[DFT-r2SCAN] Mg3PtAl3Ge2 (P-62m): lattice constant a = 6.735 Å, lattice constant c = 4.013 Å, density = 5.207 g/cm³, mean distance to the nearest neighbour = 2.631 Å, shortest distance between two atoms = 2.587 Å
[mBEEF] Sc2Zr2Se3S3 (Pm): calculated band gap = 0.00 eV
[MS0] RuTi₂W (P4/mmm), (110) face, 10.9 Å film: density of states within about 0.2 eV of the Fermi level = 1.099 states/eV per atom
[PET-OMAD-S (machine-learned potential)] O₆Sr₂TaTi (Fm3̄m), substitutional La on the Sr site, 1 in 8: substitution energy = 1.92 eV
[DFT-PBEsol] Rb2Cu2STe (Amm2), As substituting for S, 1 in 6: substitution energy = 2.23 eV
[BEEF-vdW] Cu₃GaGe₄La₂ (P4̄m2), neutral Ga-on-Ge antisite defect (site 3 of 3), 30-atom cell, from the pure elements (remark: doubtful: it includes the strain energy of another functional's geometry): formation energy = -0.01 eV
[DFT-PBEsol] Ag₇Au₂ (P6̄2m), (101̄0) face, 13.7 Å film: density of states within about 0.2 eV of the Fermi level = 0.275 states/eV per atom
[SCAN+rVV10] Mg₂Pt₃Ta (P4/mmm), substitutional Cd on the Mg site, 1 in 8 (remark: doubtful: it includes the strain energy of another functional's geometry): substitution energy = 1.29 eV
[BLYP] AlFe₂W (P4/mmm): density of states within about 0.2 eV of the Fermi level = 0.937 states/eV per atom, mean Fermi velocity = 2.692 10⁵ m/s
[r2SCAN+D3(BJ)] TaSnPt2Se8 (Pm), neutral Ta interstitial, 24-atom cell: largest shift of a host atom = 2.535 Å
[DFT-HSE06] Al₂Cu₂IrPtTi₂ (P4̄m2), neutral Cu vacancy (site 1 of 2), 32-atom cell, from the pure elements (remark: doubtful: it includes the strain energy of another functional's geometry): formation energy = 0.35 eV
[rev-vdW-DF2] MnTaTi₂ (P4/mmm), (110) face, 8.4 Å film: density of states within about 0.2 eV of the Fermi level = 1.031 states/eV per atom